Computed values

At the r²SCAN+U level, NaAgCu2O4 [P-1] shows a mean atomic volume of 11.4 Å³ per atom.
At the DFT-HSE06 level, α-NaFeO2-type SrHfN2 [No. 166] shows a mean atomic volume of 14.2 Å³ per atom.
According to r²SCAN+U, Fe2Cr3O12 [No. 60] has a mean atomic volume of 12.3 Å³ per atom.
At the DFT-r2SCAN level, ScW2C3 [No. 166] shows a mean atomic volume of 10.8 Å³ per atom.